Simulation summary

natrotantite (Na2Ta4O11) by r²SCAN + spin-orbit coupling -> magnitude of the valence-band spin splitting 0.00 meV, valence-band linear Rashba/Dresselhaus spin-splitting coefficient 0.00 eV Å, CB spin splitting 0.00 meV, conduction-band spin-splitting coefficient α 0.00 eV Å
Ba6Bi3Sb (space group P21/c) by r²SCAN + spin-orbit coupling -> magnitude of the valence-band spin splitting 0.00 meV, valence-band linear Rashba/Dresselhaus spin-splitting coefficient 0.00 eV Å, CB spin splitting 0.00 meV, conduction-band spin-splitting coefficient α 0.00 eV Å
C14H8Ag2N8 (space group P-1) by r²SCAN + spin-orbit coupling -> magnitude of the valence-band spin splitting 0.00 meV, valence-band linear Rashba/Dresselhaus spin-splitting coefficient 0.00 eV Å, CB spin splitting 0.00 meV, conduction-band spin-splitting coefficient α 0.00 eV Å
RbPb (space group I41/acd) by r²SCAN + spin-orbit coupling -> magnitude of the valence-band spin splitting 0.00 meV, valence-band linear Rashba/Dresselhaus spin-splitting coefficient 0.00 eV Å, CB spin splitting 0.00 meV, conduction-band spin-splitting coefficient α 0.00 eV Å
LaAc3Al4O12 (space group R-3m) by r²SCAN + spin-orbit coupling -> magnitude of the valence-band spin splitting 0.00 meV, valence-band linear Rashba/Dresselhaus spin-splitting coefficient 0.00 eV Å, CB spin splitting 0.00 meV, conduction-band spin-splitting coefficient α 0.00 eV Å
Ba3Sb2 (space group P-3m1) by r²SCAN + spin-orbit coupling -> magnitude of the valence-band spin splitting 0.00 meV, valence-band linear Rashba/Dresselhaus spin-splitting coefficient 0.00 eV Å, CB spin splitting 0.00 meV, conduction-band spin-splitting coefficient α 0.00 eV Å
C7H14BrNO (space group P-1) by r²SCAN + spin-orbit coupling -> magnitude of the valence-band spin splitting 0.00 meV, valence-band linear Rashba/Dresselhaus spin-splitting coefficient 0.00 eV Å, CB spin splitting 0.00 meV, conduction-band spin-splitting coefficient α 0.00 eV Å
C4H6B12Cs2I12N2 (space group C2/m) by r²SCAN + spin-orbit coupling -> magnitude of the valence-band spin splitting 0.00 meV, valence-band linear Rashba/Dresselhaus spin-splitting coefficient 0.00 eV Å, CB spin splitting 0.00 meV, conduction-band spin-splitting coefficient α 0.00 eV Å
Li4PbPdO6 (space group C2) by r²SCAN + spin-orbit coupling -> magnitude of the valence-band spin splitting 13 meV, CB spin splitting 3 meV
BaSc2(SeO3)4 (space group P-1) by r²SCAN + spin-orbit coupling -> magnitude of the valence-band spin splitting 0.00 meV, valence-band linear Rashba/Dresselhaus spin-splitting coefficient 0.00 eV Å, CB spin splitting 0.00 meV, conduction-band spin-splitting coefficient α 0.00 eV Å
CsPb3Cl7 (space group C2/m) by r²SCAN + spin-orbit coupling -> magnitude of the valence-band spin splitting 0.00 meV, valence-band linear Rashba/Dresselhaus spin-splitting coefficient 0.00 eV Å, CB spin splitting 0.00 meV, conduction-band spin-splitting coefficient α 0.00 eV Å
La2CuScS5 (space group Pnma) by r²SCAN + spin-orbit coupling -> magnitude of the valence-band spin splitting 0.00 meV, valence-band linear Rashba/Dresselhaus spin-splitting coefficient 0.00 eV Å, CB spin splitting 0.00 meV, conduction-band spin-splitting coefficient α 0.00 eV Å
Ag2HgO4 (space group I41/a) by r²SCAN + spin-orbit coupling -> magnitude of the valence-band spin splitting 0.00 meV, valence-band linear Rashba/Dresselhaus spin-splitting coefficient 0.00 eV Å, CB spin splitting 0.00 meV, conduction-band spin-splitting coefficient α 0.00 eV Å
FrRb5F6 (space group C2/m) by r²SCAN + spin-orbit coupling -> magnitude of the valence-band spin splitting 0.00 meV, valence-band linear Rashba/Dresselhaus spin-splitting coefficient 0.00 eV Å, CB spin splitting 0.00 meV, conduction-band spin-splitting coefficient α 0.00 eV Å
NaCuHf2Se5 (space group Cmcm) by r²SCAN + spin-orbit coupling -> magnitude of the valence-band spin splitting 0.00 meV, valence-band linear Rashba/Dresselhaus spin-splitting coefficient 0.00 eV Å, CB spin splitting 0.00 meV, conduction-band spin-splitting coefficient α 0.00 eV Å
Ba2GeS4 (space group Pnma) by r²SCAN + spin-orbit coupling -> magnitude of the valence-band spin splitting 0.00 meV, valence-band linear Rashba/Dresselhaus spin-splitting coefficient 0.00 eV Å, CB spin splitting 0.00 meV, conduction-band spin-splitting coefficient α 0.00 eV Å
Sr2CuZn2P3 (space group P63/mmc) by r²SCAN + spin-orbit coupling -> magnitude of the valence-band spin splitting 0.00 meV, valence-band linear Rashba/Dresselhaus spin-splitting coefficient 0.00 eV Å, CB spin splitting 0.00 meV, conduction-band spin-splitting coefficient α 0.00 eV Å
Li4InRh3O8 (space group R-3m) by r²SCAN + spin-orbit coupling -> magnitude of the valence-band spin splitting 0.00 meV, valence-band linear Rashba/Dresselhaus spin-splitting coefficient 0.00 eV Å, CB spin splitting 0.00 meV, conduction-band spin-splitting coefficient α 0.00 eV Å
ThSnI6 (space group P-31c) by r²SCAN + spin-orbit coupling -> magnitude of the valence-band spin splitting 0.00 meV, valence-band linear Rashba/Dresselhaus spin-splitting coefficient 0.00 eV Å, CB spin splitting 0.00 meV, conduction-band spin-splitting coefficient α 0.00 eV Å
IrSbS (space group Pbca) by r²SCAN + spin-orbit coupling -> magnitude of the valence-band spin splitting 0.00 meV, valence-band linear Rashba/Dresselhaus spin-splitting coefficient 0.00 eV Å, CB spin splitting 0.00 meV, conduction-band spin-splitting coefficient α 0.00 eV Å
NaSrI3 (space group P-6) by r²SCAN + spin-orbit coupling -> magnitude of the valence-band spin splitting 0.00 meV, CB spin splitting 4 meV
K2NbO2F3 (space group Pnma) by r²SCAN + spin-orbit coupling -> magnitude of the valence-band spin splitting 0.00 meV, valence-band linear Rashba/Dresselhaus spin-splitting coefficient 0.00 eV Å, CB spin splitting 0.00 meV, conduction-band spin-splitting coefficient α 0.00 eV Å
Pb4HgBr8 (space group C2/m) by r²SCAN + spin-orbit coupling -> magnitude of the valence-band spin splitting 0.00 meV, valence-band linear Rashba/Dresselhaus spin-splitting coefficient 0.00 eV Å, CB spin splitting 0.00 meV, conduction-band spin-splitting coefficient α 0.00 eV Å
KRa2BiO5 (space group Immm) by r²SCAN + spin-orbit coupling -> magnitude of the valence-band spin splitting 0.00 meV, valence-band linear Rashba/Dresselhaus spin-splitting coefficient 0.00 eV Å, CB spin splitting 0.00 meV, conduction-band spin-splitting coefficient α 0.00 eV Å
Mg8B5N10I (space group Imma) by r²SCAN + spin-orbit coupling -> magnitude of the valence-band spin splitting 0.00 meV, valence-band linear Rashba/Dresselhaus spin-splitting coefficient 0.00 eV Å, CB spin splitting 0.00 meV, conduction-band spin-splitting coefficient α 0.00 eV Å
Rb2Ag2SeS (space group Amm2) by r²SCAN + spin-orbit coupling -> magnitude of the valence-band spin splitting 0.00 meV, CB spin splitting 0.00 meV, conduction-band spin-splitting coefficient α 0.11 eV Å
In3O3N (space group R-3m) by r²SCAN + spin-orbit coupling -> magnitude of the valence-band spin splitting 0.00 meV, valence-band linear Rashba/Dresselhaus spin-splitting coefficient 0.00 eV Å, CB spin splitting 0.00 meV, conduction-band spin-splitting coefficient α 0.00 eV Å
SrAgIrF6 (space group P-31c) by r²SCAN + spin-orbit coupling -> magnitude of the valence-band spin splitting 0.00 meV, valence-band linear Rashba/Dresselhaus spin-splitting coefficient 0.00 eV Å, CB spin splitting 0.00 meV, conduction-band spin-splitting coefficient α 0.00 eV Å
KNaHfCl6 (space group P-31c) by r²SCAN + spin-orbit coupling -> magnitude of the valence-band spin splitting 0.00 meV, valence-band linear Rashba/Dresselhaus spin-splitting coefficient 0.00 eV Å, CB spin splitting 0.00 meV, conduction-band spin-splitting coefficient α 0.00 eV Å
C10H10OS (space group P-1) by r²SCAN + spin-orbit coupling -> magnitude of the valence-band spin splitting 0.00 meV, valence-band linear Rashba/Dresselhaus spin-splitting coefficient 0.00 eV Å, CB spin splitting 0.00 meV, conduction-band spin-splitting coefficient α 0.00 eV Å
SrZnOS (space group Pbca) by r²SCAN + spin-orbit coupling -> magnitude of the valence-band spin splitting 0.00 meV, valence-band linear Rashba/Dresselhaus spin-splitting coefficient 0.00 eV Å, CB spin splitting 0.00 meV, conduction-band spin-splitting coefficient α 0.00 eV Å
Tl2PdPt3S6 (space group P-3m1) by r²SCAN + spin-orbit coupling -> magnitude of the valence-band spin splitting 0.00 meV, valence-band linear Rashba/Dresselhaus spin-splitting coefficient 0.00 eV Å, CB spin splitting 0.00 meV, conduction-band spin-splitting coefficient α 0.00 eV Å